DFT results

- ordered W0.5Mo0.5N (space group P3m1, trigonal), (11-20)-oriented surface, 5.8 Å film: PBEsol surface energy 1.58 J/m2